Calculated properties

When a vacancy on the gallium sublattice complexed with an oxygen atom occupying an arsenic lattice site (V(Ga)–O(As)) in AsGa (charge -1, spin 1/2, about Cs symmetry, nucleus: As with 4 Ga at 2.45 to 2.47 Å, 4.16 Å from the atom with the most spin, mean of 2 alike, the lower in isotropic coupling's size of 2 such) is calculated with PBEsol on HSE06 geometries (remark: rough, as it's sensitive to the k-mesh), the ⁷⁵As nuclear quadrupole coupling constant is 9.56 MHz.
When an O atom (neighbours Ga at 1.87 Å (which has 4 O), Ga at 1.92 Å (4 O), In at 2.11 Å (5 O); 2.56 Å from the defect) at an O vacancy (charge +2; the missing O was bonded to 2 In and 2 Ga; nearest metals Ga at 2.2 Å, In at 2.3 Å, Ga at 2.3 Å, In at 2.7 Å and Zn at 3.0 Å) in amorphous InGaZnO4 (a-InGaZnO4) (1 eV smearing, energy calibration from the experimental ZnO peak position) is calculated with LAK with a full core hole on r2SCAN geometries (remark: such values missed their lab check; a learned potential made the glass; includes a lasting rearrangement of the glass), the O K-edge onset energy (σ = 0.25 Mb) is 531.76 eV, the O K-edge XAS intensity-weighted average energy (IWAE, 528–548 eV) is 538.72 eV, the O K-edge XAS peak position (1st of 4 peaks) is 533.5 eV, the O K-edge NEXAFS peak energy (2nd peak out of 4) is 538.0 eV, the E_peak (O K-edge absorption, peak 3 of 4) is 542.9 eV and the location of the 4th of 4 maxima in the O K-edge absorption cross-section is 546.0 eV.
We ran DFT-PBEsol on the band of the torsion of OH bonded to Hf (mixed with the bend of OH bonded to Hf; the higher in wavenumber of 2 such; one mode per cell) at the reacting site after the step O-H* + HfI4 → O-HfI3* + HI on hydroxylated monoclinic HfO2(-111) with terminal and bridging OH densities of 2.3 and 2.3 nm⁻² respectively (cell area 1.3 nm²) (remark: not checked against measurements; the product may have lower forms) and found that its IIR per cell (E ⊥ surface) is 22 km/mol.
We ran optB88-vdW//rev-vdW-DF2 on Ru(10-15): Si2* → 2 Si* (remark: not checked against measurements; an adsorbate's atoms are at most weakly bonded to each other) and found that its surface reaction energy ΔE, each adsorbate in its own cell is -0.27 eV.